Computed values

1. Nb2SSe3 [P-6m2, no. 187], neutral interstitial H atom (H_i), 36-atom supercell, elemental reference states: optB88-vdW (remark: doubtful: it includes the strain energy of another functional's geometry) formation energy -0.59 eV
2. ZnMgO2 [Cmmm, no. 65], neutral Zn vacancy defect (VZn), 32-atom supercell, elemental reference states: SevenNet-0 (machine-learned potential) formation energy 5.29 eV